First-principles data

Ag₅Cu₄ [R3, no. 146] / EAM (force field) / elastic constant C44: 30.58 GPa / Poisson's ratio (Hill average): 0.367
Mg₂AgInS₄ [I4̄2m, no. 121] / rMS-RPBEl / formation energy: -0.88 eV/atom
Hf₄ZnInC₂ [P6̄m2, no. 187] / DFT (PBEsol) / elastic constant C33: 233.5 GPa / elastic constant C44: 49.70 GPa / Poisson's ratio (Hill average): 0.268 / longitudinal speed of sound in a polycrystal: 4.519 km/s / transverse speed of sound in a polycrystal: 2.544 km/s / elastic Debye temperature: 330.4 K
Cu2CdSiS4 [Pmn21], V substituting for Si, 1 in 4 / HSE06 hybrid DFT / computed gap between filled and empty levels: 1.273 eV / net spin moment of the cell: 1 μB / largest spin moment on one atom: 1.117 μB